{"formula": "EtCOOH adsorbed on β-Si3N4(0001) with 6.0 NH2 and 6.0 NH per nm²", "case": "coverage 0.67 × 10¹⁴ cm⁻², molecular state", "xc": "r²SCAN+rVV10", "total Bader charge summed over the adsorbate atoms, net of nuclear charge [e]": -0.11, "shift in the local vacuum level above the surface upon adsorption [eV]": 0.41}
{"formula": "gaseous CoCl3", "case": "name: cobalt trichloride", "xc": "CCSD(T)//ωB97X-D3(BJ)", "remark": "not checked against measurements", "ionisation energy (vertical) [eV]": 11.28, "adiabatic ionization potential with rearrangement of the cation [eV]": 10.87, "E(neutral) − E(anion) with both at the neutral equilibrium geometry [eV]": 4.09, "EA_ad [eV]": 4.41}
{"formula": "amorphous HfO2 with 6.7 OH per nm²", "case": "reaction OH* + nPrCOOH → C4H7O2* + H2O (nPrCOOH = butanoic acid), 1.19 nm² cell, gas at 10 Pa", "xc": "transition-state theory on rev-vdW-DF2//r²SCAN+rVV10", "remark": "not checked against measurements; an upper limit; one patch of a glass that a learned potential made; other bonds change too; with estimated vibrations", "Arrhenius activation energy for product desorption into the gas phase at 250 °C [eV]": 0.95, "log10 k in s⁻¹ for the product desorption step at 250 °C": 7.2}
{"formula": "Mn + Re system (two neutral atoms in free space)", "case": "lowest electronic state found, relative to the separated-atom limit", "xc": "scalar-relativistic LDA", "remark": "not checked against measurements", "interaction energy ΔE_int at 0.3 Å [eV]": 10288.5, "interaction energy ΔE_int at 0.35 Å [eV]": 6828.7, "interaction energy ΔE_int at 0.4 Å [eV]": 4624.0, "interaction energy ΔE_int at 0.45 Å [eV]": 3218.4, "interaction energy ΔE_int at 0.5 Å [eV]": 2302.9, "interaction energy ΔE_int at 0.6 Å [eV]": 1242.8}
{"formula": "reaction Mo(PhEt)2* → Mo(cyclo[C(CHCH3)CHCHCHCHCH])(PhEt)* + H* on Mo(110) precovered with 9.1 O per nm²", "case": "1.75 nm² cell, PhEt: ethylbenzene", "xc": "RPBE//rev-vdW-DF2", "remark": "includes a transfer of charge that depends on the cell, and is probably overstated", "activation energy (Ea) relative to the adsorbed reactant state [eV]": 2.13}
{"formula": "amorphous InGaZnO4 (cooled at 270 K/ps)", "case": "O atom (neighbours Ga at 1.88 Å (which has 4 O), Zn at 1.98 Å (3 O), Zn at 2.04 Å (4 O), In at 2.37 Å (5 O); 3.19 Å from the defect) at an O vacancy (charge +1; the missing O was bonded to 1 In and 2 Zn; nearest metals Zn at 1.9 Å, Zn at 2.0 Å, In at 2.7 Å, Ga at 3.6 Å and Zn at 3.6 Å)", "xc": "r2SCAN meta-GGA", "remark": "a learned potential made the glass; this form is never the stable one in HSE06", "s-channel spin population in the atom's projector augmented-wave sphere [electrons]": 0.005, "p spin population ρp inside the atom's PAW sphere [electrons]": 0.046}
{"formula": "a single Ta adatom on Cu(110)", "xc": "transition-state theory on r²SCAN+rVV10", "remark": "this method missed its lab check on barriers; the adatom is metastable, as it's lower once it enters or rearranges the surface; the prefactor is assumed, and may be tenfold off", "site-to-site jump frequency per path along the easiest direction at 25 °C [s⁻¹]": 2.9e+10, "site-to-site jump frequency per path along the easiest direction at 100 °C [s⁻¹]": 7.6e+10}
{"formula": "amorphous In-Ga-Zn-O (In:Ga:Zn = 5:1:6)", "case": "Zn atom (bonded to 3 O; to 4 O without the defect; 3.39 Å from the defect) at an O vacancy holding one H (charge -1; as H on metal; the missing O was bonded to 1 In, 1 Ga and 2 Zn; nearest metals Zn at 1.9 Å, Ga at 1.9 Å, In at 2.2 Å, Zn at 2.3 Å and Zn at 3.4 Å)", "xc": "HSE06 on r²SCAN geometries", "remark": "such values missed their lab check; a learned potential made the glass; it may ionize in a larger cell; metals trap two of the electrons, and in HSE06 such forms are almost never as stable as charge +1", "electric quadrupole interaction constant C_Q(⁶⁷Zn) [MHz]": 11.0}